## O vacancy decorated with 2 H atoms in the interfacial region of SiO2 on the polar faces of Al0.25Ga0.75N, 1.0 Å into the amorphous SiO2 from interface 1, the metal face, (0001), of Al0.25Ga0.75N against SiO2
DFT-HSE06 results
remark: one site in one model; this method missed its lab check
thermodynamic charge-state transition energy (+2/0) from the valence band top of Al0.25Ga0.75N: 2.11 eV

## O interstitial near the Al2O3/Al0.25Ga0.75N(0001) interface, 5.4 Å into the Al0.25Ga0.75N from interface 2, the N face, (000-1), of Al0.25Ga0.75N against Al2O3, bonded to 2 Al + 2 Ga at charge +2, bonded to 2 Al + 1 N at charge 0
TASK results
remark: one site in one model; a metastable level in HSE06; includes a wider rearrangement of the stack; the defect moves or rebonds away from this site; the same calculation in HSE06 missed its lab check
thermodynamic charge-state transition energy (+2/+1) from the valence band top of Al0.25Ga0.75N: 1.07 eV
thermodynamic charge-state transition energy (+1/0) from the valence band top of Al0.25Ga0.75N: 0.87 eV

## Al vacancy near the interface of Si3N4 on the polar faces of Al0.25Ga0.75N, 5.8 Å into the Al0.25Ga0.75N from interface 1, the metal face, (0001), of Al0.25Ga0.75N against Si3N4, at a site bonded to 4 N
TASK results
remark: one site in one model; a metastable level in HSE06; the defect moves or rebonds away from this site; the same calculation in HSE06 missed its lab check
thermodynamic charge-state transition energy (+3/+2) from the valence band top of Al0.25Ga0.75N: 0.88 eV
thermodynamic charge-state transition energy (+2/+1) from the valence band top of Al0.25Ga0.75N: 0.27 eV